Simulation summary

We ran MACE-MPA-0 (machine-learned potential) on Mn2FeO3 in P2/m (biaxial ε∥ = -0.75%, (001) plane) and found that its average volume per atom is 11 Å^3/atom.
When ordered Sn0.5Ge0.5 in P6_3mc (biaxial ε∥ = +1.2%, (11-20) plane) is calculated with DFT (PBE), the average volume per atom is 31 Å^3/atom.